DFT results

formula, symmetry, method, valence-band separation E_v1 − E_v2 [eV]
Hg4SiS6, "Cc, monoclinic", r2SCAN, 0.00
TlAgAu2F8, "I-4, tetragonal", r2SCAN, 0.03
Rb3H6TeO6Cl3, R-3c, r2SCAN, 0.00
RaIn2Te4, I422, r2SCAN+rVV10, 0.00
CsAuS2, "P4/mbm, tetragonal", r2SCAN+rVV10, 0.00
C7H6N2S3, "P21/c, monoclinic", r2SCAN+rVV10, 0.05
Rb2InHCl6, Cm, r2SCAN+rVV10, 0.00
Sr2ZnSbP, "Cmc21, orthorhombic", r2SCAN+rVV10, 0.50
K4V2S7, "C2/m, monoclinic", r2SCAN+rVV10, 0.26
RbBr2F11, "I4/mcm, tetragonal", r2SCAN, 0.00
Bi3O5, "P-1, triclinic", r2SCAN, 0.43
CsClF6, "R-3m, rhombohedral", r2SCAN, 1.50
RbIn3S5, "P2/m, monoclinic", r2SCAN+rVV10, 0.01
ThTi2O6, C2/m, r2SCAN, 0.16
BaYCuO3, "Cmcm, orthorhombic", r2SCAN, 0.11
Ba2CeS4, "Pbam, orthorhombic", r2SCAN+rVV10, 0.00
C13H9BrF5N, "Pc, monoclinic", r2SCAN+rVV10, 0.00
BaCa2Ti2O7, I4/mmm, r2SCAN, 0.00
Rb3Pm3ZrS8, "R-3m, rhombohedral", r2SCAN+rVV10, 0.00
AgCuCdSiSe4, "I-4, tetragonal", r2SCAN, 0.00
C3H9ClOPdS, "P21/c, monoclinic", r2SCAN+rVV10, 0.00
C15H13NO5, "P1, triclinic", r2SCAN+rVV10, 0.07
Cs2RbHoCl6, "P21/c, monoclinic", r2SCAN+rVV10, 0.00
Cs4Zr6BBr17, P-421m, r2SCAN+rVV10, 0.00